Calculated properties

amorphous In-Ga-Zn oxide (In:Ga:Zn = 1:4:1), O atom (bonded to 2 Ga and 1 Zn; 2.61 Å from the defect) at interstitial H (charge -1; as H on metal; nearest metals Ga at 1.6 Å, Zn at 1.8 Å, Ga at 2.8 Å, Ga at 2.9 Å and In at 3.1 Å) by DFT (r2SCAN) (remark: such values missed their lab check; a learned potential made the glass; usually not the lowest form at this charge; includes a lasting rearrangement of the glass) => ¹⁷O quadrupole coupling constant (C_Q) 4.64 MHz, quadrupolar asymmetry 0.72
amorphous mixed oxide of indium, gallium and zinc in the atomic proportions 2:3:1, O atom (bonded to 3 In; 2.85 Å from the defect) at an O vacancy with one H 2.5 Å away (charge -1; as H on metal; the missing O was bonded to 2 In, 1 Ga and 1 Zn; the metals nearest to the vacant site are In at 1.6 Å, Ga at 1.7 Å, Zn at 2.3 Å, In at 2.6 Å and In at 3.5 Å) by HSE06 on r2SCAN geometries (remark: such values missed their lab check; a learned potential made the glass; metals trap two of the electrons, and in HSE06 such forms are almost never as stable as charge +1; the sign means little, as η is near 1) => ¹⁷O quadrupole coupling constant (C_Q) -4.73 MHz